Computed values

Within PBEsol ΔSCF on r²SCAN+rVV10 geometries, a surface Ru atom (bonded to H, 6 Al and 4 Ru; 0.1 Å above the adsorbate-free surface's top heavy atom; one of 2 alike) beside reacted BuSH (split into C4H9S (on Ru) and H (on Ru)) on clean (110) surface of RuAl (coverage 1.00 per nm²) (remark: its lab check passed, but had no case like this; other products may be lower) is found to have a Ru 3d5/2 core-level shift with respect to the substrate line of -0.07 eV.
an S vacancy near the interface of amorphous SiO₂ on single-layer MoS₂ (1.5 Å into the monolayer MoS2 from interface 1, total charge +2, reaction: H in the S vacancy + H on a nearby anion → the vacancy + H2) was studied in r²SCAN+rVV10 + harmonic transition-state theory (remark: one path at one site in one model; the H2 is bound to the site; only H's modes are counted; no tunnelling; not checked against measurements), where its hydrogen/deuterium rate ratio of the forward reaction at 125 °C equals 1.7 and its hydrogen/deuterium rate ratio of the forward reaction at 400 °C equals 1.5.
S on Ag's site at the intrinsic stacking fault on (111) in Ag [Fm-3m] was studied in r²SCAN (VASP), where its Bader charge of S at the site nearest the fault plane equals -0.7 e, its distance from S on the site closest to the fault plane to its nearest Ag neighbor equals 2.910 angstrom, its S off-site displacement (site nearest the fault plane) equals 0.02 angstrom, its Bader charge on S in the bulk-like region far from the fault equals -0.7 e, its shortest S–Ag bond length far from the fault equals 2.916 angstrom and its off-center displacement of S far from the fault equals 0.00 angstrom.
Within r²SCAN+rVV10//rev-vdW-DF2, the SiH₃SiH₂SiH₂–ScSi(010) adsorption system (scandium/silicon surface termination, Miller indices in the c < a < b setting) (remark: the same calculation in rev-vdW-DF2 missed its lab check; the program warned about an electronic state) is found to have an E_form using SiH₄ gas and H₂ gas as references of -2.03 eV.
Within r²SCAN ΔSCF on r²SCAN+rVV10 geometries, an F atom (in C5HF6O2, which has no bond to the surface; bonded to C; one of 6 alike) of reacted hexafluoroacetylacetone (enol) (split into C5HF6O2 (with no bond to the surface) and H (on N)) on amorphous Si2N2O with 1.7 NH2, 3.4 OH and 3.4 NH per nm² (coverage 0.85 per nm²) (remark: its lab check passed, but had no case like this; one small patch, and a learned potential made the glass; the surface is metastable, as it has a lower form; other products may be lower) is found to have a F 1s BE (vs. E_vac of the adsorbate-free surface, one-point calibration to experiment) of 692.52 eV.
Within r²SCAN+rVV10, one HCl molecule in low-density amorphous SiO₂ (at one cell's lowest site, centred 3.29 Å from the nearest atom of the undisturbed glass, closest contact H to O 2.01 Å, at rest) (remark: the glass is a bond-switching model) is found to have a highest harmonic vibrational wavenumber of the guest in the rigid glass of 2770 cm^-1, a guest harm. vib. freq. (2nd highest, glass fixed) of 390 cm^-1, a 3rd highest harmonic normal-mode frequency of the gas species with the glass network fixed of 350 cm^-1, a harmonic vibrational frequency of the guest's 4th highest mode with the glass atoms frozen of 80 cm^-1, a harmonic vibrational frequency of the guest's 5th highest mode with the glass atoms frozen of 50 cm^-1 and a harmonic vibrational frequency of the guest's 6th highest mode with the glass atoms frozen of 20 cm^-1.
the gas-phase bond fission of ZrFCl₃ yielding ZrFCl₂ + Cl was studied in ωB97M-V//ωB97X-D3(BJ) (remark: not checked against measurements), where its bond dissociation energy D_0 equals 4.91 eV.
A Ru dopant on a B site in Al₇BN₈ [#8] (an ordered alloy, in the growth that favours it most, with chemical potentials relative to the elements of 0 eV for Ru and -1.72 eV for B) was studied in r²SCAN with HSE06 band edges (remark: the host itself is unstable; the chemical potentials are unsure; not converged with the cell's size; an unsure finite-size correction; not checked against measurements), where its energy of formation for net charge +3 with the electron chemical potential at the VBM equals -1.71 eV and its energy of formation for net charge -4 with the electron chemical potential at the VBM equals 20.10 eV.
Within harmonic transition-state theory on optB88-vdW//rev-vdW-DF2, the surface reaction Mo(HF)(NH)F₅(ads) → Mo(NH)F₅(ads) + HF(ads) on Mo/N-terminated β-Mo₂N(001) (remark: the same calculation in rev-vdW-DF2 missed its lab check on barriers; a bond is so stretched that an adsorbate may be little more than its pieces; only an estimate, as no saddle converged) is found to have a lg(k_fwd/s⁻¹) at 200 °C of 12.4, a lg(k_fwd/s⁻¹) at 300 °C of 12.4 and a lg(k_fwd/s⁻¹) at 400 °C of 12.4.
MoO2Cl2 adsorbed on a full inhibitor layer of butylphosphonic acid (bound by BuPO3H2 → PC4H10O3* + ½ H2; 5.6 per nm²), less one molecule per cell, on bare TiN(100) slab (1.78 nm² cell, gas at 10 Pa) was studied in transition-state theory on optB88-vdW//r²SCAN+rVV10 (remark: not checked against measurements; the adsorbed precursor is ionized, so this holds only at about one per cell; with estimated vibrations), where its common logarithm of the fraction of sites occupied by the intact molecule at equilibrium at 400 °C, disregarding reactions equals -6.9.
A Zn atom (bonded to 4 O at 1.95 to 2.13 Å) in In-Ga-Zn oxide (amorphous, 1:3:6 metal atomic ratio) (defect-free, quenched sample 4) was studied in r²SCAN with semicore states (remark: such values missed their lab check; a learned potential made the glass), where its C_Q (e²qQ/h) of ⁶⁷Zn equals -23.2 MHz.
Within transition-state theory on HSE06-D3(BJ)//r²SCAN+rVV10, the reaction Si2Cl6 → SiCl3* + SiCl3* (dissociative adsorption; SiCl3 = trichlorosilyl) on bare β-Si3N4(0001) (1.50 nm² cell) (remark: r2SCAN+rVV10 missed its lab check on barriers) is found to have a lg(k/s⁻¹) for passage over the barrier from the adsorbed state at 100 °C of -13.1, a lg(k/s⁻¹) for passage over the barrier from the adsorbed state at 200 °C of -7.5, a lg(k/s⁻¹) for passage over the barrier from the adsorbed state at 300 °C of -3.9 and a lg(k/s⁻¹) for passage over the barrier from the adsorbed state at 400 °C of -1.3.